Simulation summary

- freestanding ZrO2 membrane with (110) faces and 8 cation layers, derived from the polar oIII polymorph (Pca2_1), polar axis along c, 1 HF adsorbed on each surface per 37 Å² cell: r2SCAN+rVV10 (remark: not checked against measurements) mean nearest-neighbor cation–anion distance in cation layer 1 from the surface (two-face average) 2.095 angstrom, mean nearest-neighbor cation–anion distance in cation layer 2 from the surface (two-face average) 2.139 angstrom, mean nearest-neighbor cation–anion distance in cation layer 3 from the surface (two-face average) 2.143 angstrom, mean nearest-neighbor cation–anion distance in cation layer 4 from the surface (two-face average) 2.146 angstrom
- a free-standing (110) film of 5 cation layers cut from polar orthorhombic (Pmn21) HfO2, indexed on a 3.4 × 5.1 × 3.8 Å cell, at +1.5% biaxial strain, bare: r2SCAN+rVV10 (remark: not checked against measurements) mean nearest-neighbor cation–anion distance in cation layer 1 from the surface (two-face average) 2.094 angstrom, mean nearest-neighbor cation–anion distance in cation layer 2 from the surface (two-face average) 2.136 angstrom, mean nearest-neighbor cation–anion distance in cation layer 3 from the surface (two-face average) 2.138 angstrom